Simulation summary

| Compound | Space group | Case | Method | Remark | Surface energy [J/m²] |
|---|---|---|---|---|---|
| MgLa2P2 | P4/mbm | (100) surface, 11.5 Å film | HSE12s | doubtful: it includes the strain energy of another functional's geometry | 1.57 |
| Ni1 Si2 V2(001) | C2/m, No. 12 | 22.8 Å thick | PET-OMat-S (machine-learned potential) | - | 2.20 |
| GaAl4AsSb4 | Imm2 | (100) surface, 8.6 Å film | DFT (r2SCAN) | - | 0.63 |
| Al2 As1 Bi1(110) | I-42d, No. 122 | 10.6 Å thick | MS0 | doubtful: it includes the strain energy of another functional's geometry | 0.66 |
| Ga1 Hf2 Zn2(100) | Cmmm, No. 65 | 10.5 Å thick | SCAN+rVV10 | doubtful: it includes the strain energy of another functional's geometry | 2.18 |
| Cr1 V1(010) | Cmmm, No. 65 | 6.2 Å thick | PET-MAD-S 1.6 (machine-learned potential) | - | 3.20 |
| Ru1 Si1 Ta1(010) | Pnma, No. 62 | 5.8 Å thick | hybrid DFT (HSE06) | doubtful: it includes the strain energy of another functional's geometry | 3.17 |
| Sc4 Zn1(101) | I4/mmm, No. 139 | 12.7 Å thick | rev-vdW-DF2 | doubtful: it includes the strain energy of another functional's geometry | 1.49 |